First-principles data

| formula | space group | system | functional | remark | result |
|---|---|---|---|---|---|
| MoNiB2 | No. 62 | (001) surface, thickness t = 8.9 Å | DFT (r2SCAN) | - | N(E) within ~0.2 eV of E_F 0.339 states/eV per atom |
| SrAu2AgZn2 | No. 164 | (11-20) surface, thickness t = 8.9 Å | r²SCAN+D4 | doubtful | N(E) within ~0.2 eV of E_F 0.434 states/eV per atom |
| Ru3CuAl8 | No. 71 | (010) surface, thickness t = 12.5 Å | BEEF-vdW | - | N(E) within ~0.2 eV of E_F 0.224 states/eV per atom |
| Pd3AgCu2 | P-3m1 | - | TM | - | N(E) within ~0.2 eV of E_F 0.486 states/eV per atom |
| Cs2TaI6 | No. 225 | (111) surface, thickness t = 6.6 Å | DFT (LDA) | - | N(E) within ~0.2 eV of E_F 1.195 states/eV per atom |
| Ca2LaIr | No. 62 | (100) surface, thickness t = 3.8 Å | DFT (PBEsol) | - | N(E) within ~0.2 eV of E_F 0.671 states/eV per atom |
| NpPd2Si2 | No. 139 | (100) surface, thickness t = 4.0 Å | DFT (LDA) | not the ground state | N(E) within ~0.2 eV of E_F 2.284 states/eV per atom; DOS spin polarization near E_F 71.24 %; maximum atom-resolved spin moment 3.606 μ_B |
| TaWGe2Si2 | P4/mmm | (110) surface, 9.3 Å film | DFT (PBEsol) | - | N(E) within ~0.2 eV of E_F 0.660 states/eV per atom |
| Y2ScZn | No. 99 | (110) surface, thickness t = 12.1 Å | r²SCAN-L | - | N(E) within ~0.2 eV of E_F 1.535 states/eV per atom |
| CoPtNi2 | No. 119 | - | DFT (PBEsol) | - | N(E) within ~0.2 eV of E_F 1.241 states/eV per atom; average band velocity magnitude at E_F 2.694 10⁵ m/s; DOS spin polarization near E_F -63.82 %; polycrystalline shear modulus in the Voigt-Reuss-Hill approximation 110.0 GPa; E_Hill 286.5 GPa; single-crystal elastic constant C11 328.5 GPa |
| IrNi2Sb6 | No. 162 | (11-20) surface, thickness t = 13.3 Å | DFT (r2SCAN) | - | N(E) within ~0.2 eV of E_F 0.418 states/eV per atom |
| Cu4Zn4Al | No. 139 | - | r²SCAN+D4 | - | N(E) within ~0.2 eV of E_F 0.217 states/eV per atom |
| Ta3W | No. 166 | (0001) surface, thickness t = 4.7 Å | DFT (r2SCAN) | - | N(E) within ~0.2 eV of E_F 1.075 states/eV per atom |
| La2Ru2Ga2C | - | (100)-oriented film, roughly 13 angstroms thick, using the ordered phase's crystallographic axes | DFT (PBEsol) | - | N(E) within ~0.2 eV of E_F 0.636 states/eV per atom |
| SrRuRhP2 | I-4m2 | (100) surface, 3.9 Å film | DFT (PBEsol) | doubtful | N(E) within ~0.2 eV of E_F 0.675 states/eV per atom |
| NbPd2Al3 | No. 123 | (101) surface, thickness t = 14.1 Å | r²SCAN+SOC | - | N(E) within ~0.2 eV of E_F 0.373 states/eV per atom |